With PET-MAD-S 1.6 (machine-learned potential), we obtain for the (010) surface of In3AlGaN2Sb3 [Cm] (4.0 Å film) a surface energy per unit area of 0.27 J/m2. Calculations on a 2D slab of cadmium chloride (CdCl2) [R-3m] (2 layers) with PBEsol+D3(BJ) yield a cleavage energy of 0.39 J/m2. With PBE+D3(BJ), we obtain for ZrSn3Se3S5 [P1] a volume per atom of 23.5 Å3/atom. With DFT-r2SCAN, we obtain for the (100) facet of tetragonal yttrium dicarbide (7.2 Å film) a WF of 3.12 eV. With RPBE, we obtain for the (001) facet of wulfenite (lead molybdate) [I4_1/a] (15.4 Å film) an ionisation energy of 6.95 eV. With DFT-r2SCAN, we obtain for C1b NiMnSb (remark: doubtful: the average over energy may be far from the value at the Fermi level itself, and can even change the other way) a DOS spin polarization near EF of 64.10 %. With SCAN, we obtain for a 2D slab of ordered GaTe0.5Se0.5 [R3m] (2 layers) (remark: doubtful) a CBM depth below vacuum of 3.78 eV. Calculations on the (10-10) surface of Nb2AlC MAX phase [P63/mmc] (13.4 Å film) with DFT-r2SCAN yield an average DOS within approximately ±0.2 eV of the Fermi level of 0.506 states/eV per atom. With PET-MAD-S 1.6 (machine-learned potential), we obtain for the (11-20) facet of ordered In0.75Al0.25N [P3m1] (5.1 Å film) a surface energy per unit area of 1.54 J/m2. With DFT (LDA), we obtain for the (11-20) facet of ordered Mg0.5Zn0.5Se [R3m] (16.6 Å film) an ionisation energy of 5.98 eV. Calculations on CSi3 [P2_1/m] with DFT-r2SCAN yield an average DOS within approximately ±0.4 eV of the Fermi level of 0.156 states/eV per atom and a highest Gamma-point phonon wavenumber of the calculated cell of 812.1 cm-1. With DFT (LDA), we obtain for KTiSn2O6 [Amm2] a volume per atom of 18.7 Å3/atom. Calculations on ScLuAl2O6 [P-3m1] with DFT-HSE06 yield a calculated largest energy gap near the Fermi level of 5.703 eV and a calculated E_LUMO − E_HOMO of 5.703 eV. Calculations on NaAgSc2Te3Se [P4/mmm] with MS2 (remark: doubtful: it includes the strain energy of another functional's geometry) yield an excess enthalpy over a mechanical mixture of P4/mmm NaAgSc2Te4 and P4/mmm NaAgSc2Se4 of 8.198 meV/atom. With DFT-r2SCAN, we obtain for neutral V(Sn) in Hf2CSn MAX phase [P6_3/mmc] (32-atom cell) an average outward displacement of the defect's nearest neighbors of -0.016 Å and a max. displacement of host atoms of 0.063 Å. With PBE+D3(BJ), we obtain for neutral V(O) in L-antimony(III) oxyfluoride (24-atom cell, from the pure elements) (remark: doubtful) a defect formation energy of 4.00 eV.